{"compound": "Ga16Pt3Y4", "space_group": "P4/mmm, tetragonal", "method": "r²SCAN", "absorptive part of the interband relative permittivity at 0.5 eV": 45, "absorptive part of the interband relative permittivity at 0.75 eV": 29, "absorptive part of the interband relative permittivity at 1 eV": 38, "absorptive part of the interband relative permittivity at 1.25 eV": 35, "absorptive part of the interband relative permittivity at 1.5 eV": 36, "absorptive part of the interband relative permittivity at 2 eV": 30}
{"compound": "Ag5Pd2", "space_group": "C2/m, monoclinic", "method": "r²SCAN", "average QTAIM atomic volume of Pd [Å3]": 17.1, "average QTAIM atomic volume of Ag [Å3]": 16.3}
{"compound": "AcCuH6Mn", "space_group": "P-6m2, hexagonal", "method": "r²SCAN", "Mn spin moment magnitude (with SOC) [μB]": 2.48}
{"compound": "B5CaNa3O10", "space_group": "P-1, triclinic", "method": "r²SCAN", "average Na Bader charge [e]": 0.90, "average Ca Bader charge [e]": 1.64, "average B Bader charge [e]": 2.41, "average O Bader charge [e]": -1.64}